DFT results

At the GGA-PBEsol level, scheelite-type CaMoO4 shows a G_H of 37.63 GPa, an E_VRH of 97.96 GPa, a single-crystal elastic constant C11 of 144.8 GPa, a single-crystal elastic constant C12 of 64.12 GPa, a single-crystal elastic constant C13 of 49.74 GPa and a single-crystal elastic constant C33 of 127.2 GPa. As measured, it has a shear modulus of 39.9 GPa (powellite, single crystal, 298 K, isotropic average), a Young's modulus of 103 GPa, a C11 of 144 GPa (single crystal, 293 K), a C12 of 64.8 GPa (single crystal, 293 K), a C13 of 44.8 GPa (single crystal, 293 K) and a C33 of 126 GPa (single crystal, 293 K).
At the AM05 level, the (100) surface of Nb3Al2 (space group P4/mbm) (7.0 Å film) (remark: doubtful: it includes the strain energy of another functional's geometry) shows a surface energy σ of 2.72 J/m².
At the HSE level, HgZn4SeTe4 (space group Cm) shows a shortest nearest-neighbor distance of 2.491 Å.
At the HSE level, the (010) face of cotunnite-type EuCl2 (6.6 Å slab) shows a computed energy gap of 3.38 eV.
According to r2SCAN+D3(BJ), Ag4SnSiS2Te4 (space group Cm) (remark: doubtful: it includes the strain energy of another functional's geometry) has an excess enthalpy over a mechanical mixture of Cmc21 Ag2SnSTe2 and Cmc21 Ag2SiSTe2 of -4.567 meV atom⁻¹.
At the r²SCAN level, the (100) surface of RhAg2F8 (space group C2/m) (9.6 Å film) (remark: doubtful: the cells may be in different spin or electronic states, so their differences needn't come from the stated change) shows a density of electronic states g(E) within roughly 0.2 eV on either side of the Fermi level of 0.440 states/eV per atom and a degree of spin polarisation around E_F of -62.98 %.
At the r2SCAN+rVV10 level, a Co_Y⁰ center in YCoF5 (space group C2/c) (calculated in a cell of 28 atoms) shows a net spin magnetization integrated over the cell of 16 μ_B and a highest spin moment of any atom of 2.885 μ_B.
At the OFR2 level, a neutral Ni-on-Pd antisite in RhPdNiAl (space group F-43m) (32-atom cell) shows a density of electronic states g(E) within roughly 0.4 eV on either side of the Fermi level of 0.998 states/eV per atom, a degree of spin polarisation around E_F of -52.02 %, a net spin magnetization integrated over the cell of 7.826 μ_B and a highest spin moment of any atom of 0.718 μ_B.
According to HISS, Ba2BiNbO6 (space group C2/m) has an average electron effective mass of 0.51 m_0.
According to r²SCAN, an Ir_Rh center (5-fold site) in HfRh6Si4 (space group P-6m2) (substituted fraction x = 1/18) has a substitutional energy of 0.24 eV.
According to DFT-LDA, a V_Br⁰ center (site 1 of 2) in Cs4HBr3 (space group Cmmm) (calculated in a cell of 32 atoms) has a net spin magnetization integrated over the cell of 1.001 μ_B and a highest spin moment of any atom of 0.009 μ_B.
At the rev-vdW-DF2 level, Cr2Ga2Se5S (space group Cm) shows a computed energy gap of 0.54 eV.
According to r²SCAN, NiRh3Al8 (space group Pm-3m) has an average volume per atom of 16.1 Å³/atom.
According to r2SCAN+D3(BJ), Sb2TeSe2 (space group C2/m) has a G_H of 20.08 GPa, an E_VRH of 49.63 GPa, an excess enthalpy over a mechanical mixture of R-3m Sb2Te3 and R-3m Sb2Se3 of -7.189 meV atom⁻¹, a ν_H of 0.236, an aggregate compressional wave velocity V_P of 3.100 km/s and an isotropic aggregate V_S of 1.823 km/s.
According to DFT-LDA, a Ca_Zn center in rock-salt ZnO (substituted fraction x = 1/27) (remark: doubtful: it includes the strain energy of another functional's geometry) has a substitutional energy of -3.24 eV.
According to HSE06+D3(BJ), As substituting for Se (site 1 of 4) in 6R-TaSe2 (space group R3m) (1 in 16) (remark: doubtful: the cells may differ in a second way, such as a distortion that only some of them made, so their differences needn't come from the stated change) has a density of electronic states g(E) within roughly 0.4 eV on either side of the Fermi level of 0.388 states/eV per atom.